Calculated properties

crystal; symmetry; functional; result
Mo1 O4 W1; Cmmm, orthorhombic; PET-OMAD-S (machine-learned potential); "isotropic shear modulus μ (Hill approximation) 128.6 GPa; VRH Young's modulus 334.2 GPa; VRH Poisson's ratio 0.299; speed of sound (longitudinal, polycrystalline) 7.173 km s⁻¹; polycrystalline transverse sound velocity 3.840 km s⁻¹; Debye temperature from elastic constants 575.7 K"
Ca1 O6 Sr1 Ti2; Fm3̄m, cubic; rigid-ion Morse (force field); "isotropic shear modulus μ (Hill approximation) 100.5 GPa; VRH Young's modulus 252.7 GPa; VRH Poisson's ratio 0.257; speed of sound (longitudinal, polycrystalline) 8.245 km s⁻¹; polycrystalline transverse sound velocity 4.718 km s⁻¹; Debye temperature from elastic constants 686.5 K"
Al1 Ga1 In2 P4; Cm, monoclinic; PET-OMAD-S (machine-learned potential); "isotropic shear modulus μ (Hill approximation) 35.08 GPa; VRH Young's modulus 90.56 GPa; VRH Poisson's ratio 0.291; HV (empirical estimate) 5.297 GPa; speed of sound (longitudinal, polycrystalline) 5.374 km s⁻¹; polycrystalline transverse sound velocity 2.918 km s⁻¹"
Ga4AlAs5; Cm; MACE-MPA-0 (machine-learned potential); "isotropic shear modulus μ (Hill approximation) 33.77 GPa; VRH Young's modulus 87.01 GPa; VRH Poisson's ratio 0.288; HV (empirical estimate) 5.100 GPa; speed of sound (longitudinal, polycrystalline) 4.866 km s⁻¹; polycrystalline transverse sound velocity 2.655 km s⁻¹"